DFT results

W2CoIr9 (P4/mmm) by r²SCAN -> E_form -0.2 eV/atom
orthorhombic BaPdBi₃ (No. 31) by r2SCAN+rVV10 -> plasma energy 3.53 eV, rms band velocity at the Fermi level 5.22 ×10⁵ m/s, resistivity–mean free path product (ρλ) 23.6 ×10⁻¹⁶ Ω m², smallest intraband plasma frequency 3.33 eV, highest plasma frequency ω_p in any direction 3.80 eV, product of bulk resistivity and mean free path (ρ_0λ) along the optimal axis 22.0 ×10⁻¹⁶ Ω m²
trigonal Li₄AgBr₅ (No. 156) by r2SCAN+rVV10 -> E_form -1.4 eV/atom
FrCeZnTe3 (Cmcm) by r2SCAN+rVV10 -> average Bader charge of Fr 0.79 e, average Bader charge of Ce 1.70 e, average Bader charge of Zn 0.53 e, average Bader charge of Te -1.01 e
C12H32Au2Cl8N2O6 (P-1) by r2SCAN+rVV10 -> energy above hull (E_hull) 180 meV per atom, cohesive energy (E_coh) 3.88 eV/atom, ρ 2.45 g/cc, E_form (SOC) -0.458 eV/atom
Gd3Si2S8Cl (C2/c) by r²SCAN -> E_form -1.7 eV/atom
orthorhombic RhIrPd (No. 59) by r²SCAN -> density of electronic states at ε_F 1.42 per eV per atom
monoclinic Ag₂Au₃Ge (No. 11) by r²SCAN -> abs. cross section per particle volume (small sphere in water, 400–700 nm) 14 μm²/μm³, abs. cross section per particle volume (small sphere in water, 700–1350 nm) 4.0 μm²/μm³
orthorhombic KAgF₃ (No. 62) by r²SCAN -> VB1–VB2 splitting in the spin channel of the VBM 0.56 eV
orthorhombic Sr₃Pd₂Au₉ (No. 71) by r²SCAN -> average Bader charge of Sr 1.47 e, average Bader charge of Pd -0.15 e, average Bader charge of Au -0.46 e
monoclinic C₁₆H₂₀O (No. 4) by r2SCAN+rVV10 -> DOS effective mass m_d* of the conduction band 4.2 mₑ, effective density of states in the conduction band at 300 K 2.2e+20 cm^-3, CB1–CB2 separation 0.01 eV, hole effective mass m_h* 2.9 mₑ, m*_DOS,h 7.6 mₑ, valence band effective density of states N_v at 300 K 5.2e+20 cm^-3
rhombohedral InBS₂ (No. 166) by r²SCAN -> energy separation ΔE to the next valence band 0.04 eV